Calculated properties

formula & symmetry & case & functional & ⁷⁵As NQCC [MHz] & Voronoi spin population of the atom [electrons] \\
\hline
zincblende GaAs & F$\bar{4}$3m & As-on-Ga antisite defect neighboring Te incorporated on the As sublattice (AsGa–TeAs), charge 0, spin 1/2, about C3v symmetry, nucleus: As with 4 Ga at 2.44 to 2.45 Å, 5.53 Å from the atom with the most spin, mean of 3 alike & DD-PBE0 on HSE06 geometries & -12.1 & 0.013 \\